Task: estimate the r2SCAN+D3(BJ)-ATM result for Zn incorporated on the In sublattice in Zr4InN2 [#63] (1 of 4 replaced).
Answer: density of states N(E) averaged over approximately EF ± 0.4 eV 0.362 states/eV per atom

Task: estimate the HSE06 result for the (101) surface of Au2Sn [#139] (film thickness 6.8 Å).
Answer: calculated band-gap energy 0.0 eV